Computed values

Q: What does MACE-MPA-0 (machine-learned potential) give for CuSc₂O₄ [I4/mmm]?
A: The lowest optical phonon at the zone centre (negative if imaginary) is -134.5 cm⁻¹.

Q: What does PBEsol give for Sc₃Ca₂O₆ [C2/m]?
A: The lowest optical phonon at the zone centre (negative if imaginary) is 167.2 cm⁻¹.

Q: What does HSE06+D3 give for C₇H₉N [C2/c] (at 3 GPa)?
A: The lowest optical phonon at the zone centre (negative if imaginary) is 60.69 cm⁻¹.

Task: estimate the HSE06 result for TiCoCuAl [F-43m].
Answer: lowest optical phonon at the zone centre (negative if imaginary) 100.8 cm⁻¹

Task: estimate the rev-vdW-DF2 result for L12 YPt3 [Pm-3m].
Answer: lowest optical phonon at the zone centre (negative if imaginary) 119.6 cm⁻¹

Q: What does PET-OMat-S (machine-learned potential) give for HgZn₃Se₂Te₂ [Amm2]?
A: The lowest optical phonon at the zone centre (negative if imaginary) is 23.44 cm⁻¹.

Q: What does HSE06 give for LiBrF₆ [R3̄m]?
A: The lowest optical phonon at the zone centre (negative if imaginary) is -180.9 cm⁻¹.

Task: estimate the rev-vdW-DF2 result for LiH3NBr [P21] (remark: doubtful: the cell may not be fully relaxed).
Answer: lowest optical phonon at the zone centre (negative if imaginary) -56.32 cm⁻¹

Task: estimate the HSE06+D3(BJ) result for tetrafluorobenzene (C₆H₂F₄) [P2₁/c] (at 8 GPa).
Answer: lowest optical phonon at the zone centre (negative if imaginary) 66.59 cm⁻¹

Q: What does PET-MAD-S 1.6 (machine-learned potential) give for Ga₄PAsBiSb [Pm]?
A: The lowest optical phonon at the zone centre (negative if imaginary) is 34.00 cm⁻¹.

Q: What does PET-OMat-S (machine-learned potential) give for MnAg9Au2 [P4/mmm]?
A: The lowest optical phonon at the zone centre (negative if imaginary) is 46.35 cm⁻¹.

Q: What does PBEsol give for TaHf₂Ge₂ [P4/mbm]?
A: The lowest optical phonon at the zone centre (negative if imaginary) is 85.84 cm⁻¹.

Task: estimate the PET-OMat-S (machine-learned potential) result for InGeP [Cm].
Answer: lowest optical phonon at the zone centre (negative if imaginary) 48.56 cm⁻¹

Q: What does PET-OMat-S (machine-learned potential) give for Mg2Cd5O7 [Imm2]?
A: The lowest optical phonon at the zone centre (negative if imaginary) is 40.41 cm⁻¹.

Q: What does r2SCAN give for Ba2SbTaO6 [R-3] (at 6 GPa)?
A: The lowest optical phonon at the zone centre (negative if imaginary) is -33.90 cm⁻¹.

Task: estimate the PBEsol result for W₃Ta₅N₆ [C2/m].
Answer: lowest optical phonon at the zone centre (negative if imaginary) -91.35 cm⁻¹